With r2SCAN+rVV10, we obtain for the band of the rock of GeH3 bonded to Ge (2 modes per cell) at the reacting site before the step GeH3* → GeH* + H2(g) (at two bonded surface atoms (Ge-GeH3 and Ge-H)) on H-terminated Si(110) (apart from the reaction site) (1.3 nm² surface cell) a harmonic band position averaged over modes with intensities as weights of 467 cm^-1 and a harmonic band position after H → D exchange of 341 cm^-1.
Calculations on the band of the symmetric C-H stretch of CH2 bonded to two C (one mode per cell) at the reacting site after the step O-H* + Si(nPr)(OMe)3 → O-Si(nPr)(OMe)2* + MeOH on hydroxylated (101) face of α-cristobalite SiO2 with 4.9 OH nm⁻² present as single silanols (1.6 nm² surface cell) with r2SCAN+rVV10 (remark: such values missed their lab check in r2SCAN+rVV10; the product may have lower forms) yield a harmonic frequency of 3020 cm^-1, an anharmonic vibrational frequency in the Morse approximation of 2892 cm^-1 and a harmonic band position after H → D exchange of 2198 cm^-1.